Simulation summary

We ran DFT (PBE) on ZnMg2SSe2 in I-4m2 and found that its formation energy is -1.12 eV/atom.